{"formula": "bcc Mo asymmetric Σ27 35.4° (1 -4 1)/(-11 -4 5) grain boundary with interstitial C", "case": "site ranked 1 of 67 from the most stable by a learned potential, 0.79 solute atoms per nm²", "xc": "r²SCAN + Landauer transport", "remark": "this method missed its lab check on pure metals' clean boundaries; the solute changed the boundary's structure", "solute-induced increase in specific grain boundary resistance [fΩ m²]": 0.023, "RA product [fΩ m²]": 0.967, "average probability that an electron coming from the (1 -4 1) grain is reflected [%]": 54.5, "average probability that an electron coming from the (-11 -4 5) grain is reflected [%]": 53.8, "Landauer conductance per unit area [×10¹⁵ S/m²]": 0.5595}